Computed values

crystal  symmetry  functional  E_form [eV atom⁻¹]
CdZnMg2S3Se  P4/mmm  AM05  -0.89